Simulation summary

formula & symmetry & functional & calculated minimum direct band gap (G0W0+SOC) [eV] & calculated minimum direct gap minus fundamental gap from G0W0 with spin-orbit coupling [eV] \\
\hline
triclinic La$_{2}$W$_{2}$O$_{9}$ & - & G0W0@r²SCAN (with r²SCAN's spin-orbit coupling added) & 4.85 & 0.00 \\
SrTa$_{4}$O$_{11}$ & P6$_{3}$22, #182 & G0W0@r²SCAN (with r²SCAN's spin-orbit coupling added) & 5.46 & 0.21 \\
ZrTi$_{2}$O$_{6}$ & P1, #1 & G0W0@r²SCAN (with r²SCAN's spin-orbit coupling added) & 4.54 & 0.00 \\
Cs2PbO2 & P-1 & G0W0@r²SCAN (with r²SCAN's spin-orbit coupling added) & 3.37 & 0.00 \\
Cs$_{3}$AgTe$_{2}$ & R$\bar{3}$c, #167 & G0W0@r²SCAN (with r²SCAN's spin-orbit coupling added) & 3.40 & 0.00 \\
CaAgAsO4 & Cmcm & G0W0@r²SCAN (with r²SCAN's spin-orbit coupling added) & 4.62 & 0.96 \\
Zn2TeSe & R3m & G0W0@r²SCAN (with r²SCAN's spin-orbit coupling added) & 1.65 & 0.00 \\
Bi$_{14}$WO$_{24}$ & P1, #1 & G0W0@r²SCAN (with r²SCAN's spin-orbit coupling added) & 3.85 & 0.04 \\